First-principles data

* LiI (space group Fm-3m): the relaxation of a second structure type (r²SCAN) calculated change of the functional's gap to the zinc-blende form 0.06 eV, change of volume to the zinc-blende form 20.8 %